Calculated properties

Calculations on Cu2NiO3 in #5 with r2SCAN yield a largest atomic moment of 1.53 μB and a magnetisation of 0.00 T. With HSE06, we obtain for NaSc2O4H in #164 a calculated band gap of 5.84 eV. Calculations on rhombohedral AgBiSe2 in R-3m with r2SCAN+D4 yield a density of 8.05 g/cm³ and an energy above competing phases of -7 meV/atom. As measured, AgBiSe2 (P-3m1) has a density of 7.95 g/cm³ (300 K, X-ray density). With r2SCAN, we obtain for BaCu2 in P6/mmm a bulk modulus of 43 GPa. With r2SCAN+rVV10, we obtain for Rb2CrVCl6 in #139 a magnetic moment of 0.00 μB per atom. Calculations on AcPaO4 in #15 with r2SCAN yield a density of 9.42 g/cm³ and a cohesive energy of 7.44 eV/atom. Calculations on dirubidium telluride (Rb2Te) in #194 with an optimally tuned hybrid with spin-orbit coupling yield a calculated band gap of 3.12 eV. As measured, Rb2Te (phase not stated) has a band gap of 3.3 eV. With PBEsol+DMFT at 600 K, we obtain for FeCl2 in C2/m (double counting: following, kelvin: 600) a magnetic ions' share of the states at the poorer edge of that gap of 93 %.